Calculated properties

Calculations on 1T-tungsten diselenide with LDA (remark: doubtful: it includes the strain energy of another functional's geometry) yield a relative energy vs. the 2H polytype of 257.6 meV per atom.
Calculations on 3R-TaSe2 [R3m] (started as R3m (form 1)) with r2SCAN+rVV10 (remark: doubtful: it includes the strain energy of another functional's geometry) yield a relative energy vs. the 2H polytype of -0.81 meV per atom.
Calculations on rhenium ditelluride (ReTe2) [Pa-3, no. 205] with TPSS (remark: doubtful: it includes the strain energy of another functional's geometry) yield a relative energy vs. the 2H polytype of 64.52 meV per atom.